Simulation summary

Ga$_2$Ge$_2$O$_7$ (P2$_1$/c)
functional: r²SCAN
effective electron mass at 19° to the a* axis: 0.31 m_0
m$_e$* along b: 0.32 m_0
effective mass m$_n$* for electrons 19° away from the c axis: 0.33 m_0

TlRuBrCl$_6$ (P1)
functional: r²SCAN+rVV10
effective mass of electrons in the [1−10] direction: 3.3 m_0
m$_e$* at 22° from [11−1]: 33 m_0

K$_2$Mg$_2$SeS$_2$ (C2/m)
functional: r²SCAN+rVV10
electron effective mass in a direction tilted 13 degrees from the perpendicular to the ab plane: 0.29 m_0
effective electron mass at 13° to the a direction: 0.36 m_0
m$_e$* along b: 0.37 m_0

Tl$_2$TbBiS$_4$ (P2/m)
functional: r²SCAN+rVV10
m$_e$* at 3° from [101]: 0.18 m_0
m$_e$* along b: 0.21 m_0
m$_e$* at 8° from [10−1]: 0.81 m_0